Calculated properties

α-Mg2P2O7 / r2SCAN (remark: without LO-TO splitting) / highest Γ-point phonon frequency: 1243 cm⁻¹
In5Te6Cl3 (Pm) / r2SCAN+rVV10 / energy separation between the highest and second-highest valence bands at the VBM k-point: 1.27 eV / smallest vertical gap to the next band up among states near the conduction band edge: 0.26 eV / smallest separation ΔE_min to the next band for near-edge hole states: 1.02 eV / hole effective mass along the lightest in-plane direction: 0.32 m₀ / in-plane m*h,max/m*h,min: 93.9
Cs2Li3MgAs2 (P3m1) / r2SCAN / magnetization M: 0.0 Bohr magnetons per atom
MgGa2Se4 (R-3m) / r2SCAN+rVV10 / volumetric mass density: 4.74 g/cm3 / energy relative to the most stable decomposition products: 11 meV atom⁻¹ / cohesive energy: 3.58 eV/atom